First-principles data

| compound | theory | remark | conduction-edge offset (LaYO3 relative to 4H-SiC) [eV] |
|---|---|---|---|
| a-LaYO3/4H-SiC | r2SCAN with hybrid band edges | a learned potential made the glass; this method failed a lab check: barrier for electrons | -0.0420 |